DFT results

Compound & Symmetry & System & Functional & Remark & Surface energy [J m-2] & experimental value \\
\hline
TiVMnFe & P4mm & (110) surface, 4.1 Å film & DFT-PBEsol & doubtful & 2.91 & - \\
Ga3P2Sb & P3m1 & (11-20) surface, 4.0 Å film & PET-OMAD-S (machine-learned potential) & - & 0.54 & - \\
PtAu(11$\bar{2}$0) surface & P$\bar{6}$m2, No. 187 & 5.6 Å thin film & MACE-MPA-0 (machine-learned potential) & - & 1.34 & - \\
Sc2CSe & P3m1 & (11-20) surface, 5.7 Å film & PET-MAD-S 1.6+D3(BJ) (machine-learned potential) & - & 0.96 & - \\
InGaAsP(11$\bar{2}$0) surface & P3m1, No. 156 & 4.1 Å thin film & DFT-PBE & - & 0.41 & - \\
L10 FeNi(110) surface & - & 8.7 Å thin film & PW91 & doubtful: it includes the strain energy of another functional's geometry & 2.34 & - \\
RhCo & R-3m & (10-10) surface, 6.1 Å film & DFT-PBE & - & 2.23 & - \\
MgLiP & P-62m & (10-10) surface, 22.7 Å film & DFT-PBE & - & 0.87 & - \\
vacancy-ordered double perovskite cesium zirconium iodide(111) surface & - & 13.3 Å thin film & DFT (r2SCAN) & - & 0.06 & - \\
GeSiO$_{4}$(010) surface & P2$_{1}$/c, No. 14 & 8.7 Å thin film & PBE+D3 & doubtful: it includes the strain energy of another functional's geometry & 1.18 & - \\
Y$_{2}$HfGeO$_{7}$(010) surface & Cm, No. 8 & 9.3 Å thin film & TPSS & doubtful: it includes the strain energy of another functional's geometry & 1.15 & - \\
ScInN$_{2}$(010) surface & Pmmn, No. 59 & 4.6 Å thin film & SevenNet-0 (machine-learned potential) & - & 0.71 & - \\
titanium monosilicide(010) surface & Cmmm, No. 65 & 10.5 Å thin film & DFT-PBE & - & 1.15 & - \\
AuAg(10$\bar{1}$0) surface & R$\bar{3}$m, No. 166 & 6.8 Å thin film & MACE-MPA-0 (machine-learned potential) & - & 0.77 & - \\
TaVC2 & R-3m & (10-10) surface, 5.3 Å film & DFT-PBE & doubtful: it includes the strain energy of another functional's geometry & 3.27 & - \\
zinc blende magnesium selenide(110) surface & - & 10.5 Å thin film & rSCAN & - & 0.53 & - \\
CuPt-ordered GaAlAs$_{2}$(11$\bar{2}$0) surface & R3m, No. 160 & 8.0 Å thin film & PET-OMat-S (machine-learned potential) & - & 0.63 & - \\
stannic oxide(0001) surface & P3$_{2}$21, No. 154 & 6.3 Å thin film & DFT-PBEsol & - & 0.84 & - \\
Ba$_{2}$LaNbO$_{6}$(010) surface & C2/m, No. 12 & 9.1 Å thin film & MACE-MPA-0 (machine-learned potential) & - & 1.11 & - \\
chalcopyrite LiInSe2 & I-42d & (110) surface, 4.2 Å film & DFT-PBEsol & - & 0.28 & - \\
B1 scandium mononitride(110) surface & - & 6.3 Å thin film & DFT-PBEsol & - & 2.77 & - \\
MgLa$_{2}$TiO$_{6}$(11$\bar{2}$0) surface & R$\bar{3}$, No. 148 & 5.6 Å thin film & DFT-PBEsol & - & 1.03 & - \\
rock salt scandium antimonide(001) surface & - & 8.8 Å thin film & PW91 & doubtful: it includes the strain energy of another functional's geometry & 0.54 & - \\
strontium hafnate(100) surface & Pnma, No. 62 & 5.8 Å thin film & DFT (LDA) & doubtful: it includes the strain energy of another functional's geometry & 1.49 & - \\
L10 NiPt(110) surface & P4/mmm, No. 123 & 9.5 Å thin film & vdW-DF-cx & - & 2.79 & - \\
In$_{3}$Al$_{2}$NAs$_{4}$(010) surface & R3m, No. 160 & 6.0 Å thin film & DFT-PBEsol & - & 0.62 & - \\
fcc elemental silver(001) surface & - & 8.1 Å thin film & DFT-PBE & doubtful: it includes the strain energy of another functional's geometry & 0.79 & Ag (Fm-3m): mean surface energy 1.14 J/m² (crystal-vapor) \\
Ti2SiGe3 & C2 & (100) surface, 8.6 Å film & DFT-PBE & doubtful: it includes the strain energy of another functional's geometry & 1.39 & - \\
B2 ZrRu(110) surface & - & 18.3 Å thin film & DFT-PBE & doubtful: it includes the strain energy of another functional's geometry & 2.07 & - \\
Hf$_{2}$TiN$_{3}$(001) surface & I4/mmm, No. 139 & 13.5 Å thin film & DFT-PBEsol & doubtful: it includes the strain energy of another functional's geometry & 1.55 & - \\
hcp rhodium metal(11$\bar{2}$0) surface & P6$_{3}$/mmc, No. 194 & 8.2 Å thin film & MEAM (force field) & - & 2.89 & - \\
B2 SiRu(110) surface & - & 4.1 Å thin film & PET-OMat-S (machine-learned potential) & - & 1.75 & - \\